Calculated properties

At the r2SCAN with HSE06 band edges level, Cu vacancy in SrCuSbOSe2 (P21/m) shows a transition level ε(0/-) measured from the VBM of 0.06 eV and a transition level ε(0/-) measured down from the CBM of 1.81 eV.

At the DFT (r2SCAN) level, the (001) surface of BaAu₂GeS₄ (No. 20) (outermost layer a half layer of Ba, subsurface S) shows a specific surface energy of 0.39 J/m^2.

At the r2SCAN with HSE06 band edges level, S at the P position (S_P) in 2H-GaP (in the growth that favours it most) (remark: further charges may be stable) shows an energy of defect formation with the Fermi level at the gap centre of 0.60 eV.

According to DFT (r2SCAN), the (100) surface of Ti2O(PO4)2 (P-1) (ending in O over O) has an outward relaxation of surface O atoms relative to the slab center of 0.11 Å.

At the r2SCAN+U level, the (211) surface of pyrochlore Y₂Mn₂O₇ (outermost layer a half layer of YMn, subsurface 2 O) shows an offset of occupied surface levels above the VB edge of 0.74 eV, an energy of the lowest unoccupied surface state below the CBM of 0.39 eV and a directionally averaged tensile surface stress of -0.5 N/m.

According to r2SCAN with HSE06 band edges, a vacancy on the B sublattice (V_B) in takedaite (Ca₃(BO₃)₂) has a luminescence band width at room temperature for capture of an electron by the defect with charge -2 of 0.72 eV.

According to DFT (r2SCAN), PrOsPO (No. 129) has a formation energy from the elements of -1.99 eV/atom.

At the hybrid DFT (HSE06) level, C at the Si position complexed with a vacancy on the O sublattice (C_Si–V_O) in α-quartz SiO₂ shows a M_tot (q = -1) of 1 Bohr magnetons and a M_tot (q = -2) of 0 Bohr magnetons.

At the RPA+ on r2SCAN's orbitals level, diffusion of the Ga_Al-V_Al complex in θ-Al₂O₃ (q=-3) (remark: this method missed its lab check) shows a barrier height for migration in the [0 1 0] direction of 2.59 eV.

According to DFT (r2SCAN), the (110) surface of pyrite-type OsS₂ (No. 205) (outermost layer S, subsurface Os₂S₂, from the bulk band edges) has a conduction band minimum below the vacuum level of 5.36 eV.

At the hybrid DFT (HSE06) level, Sb₂Te₂Se (No. 166) shows a theoretical band gap energy Eg of the free-standing monolayer of 1.02 eV.

At the DFT (r2SCAN) level, the (011) surface of Sc3HfCo4 (Pmmm) (ending in Sc (out of ScCo) over ScCo and HfCo) shows a vacuum work function of 3.44 eV.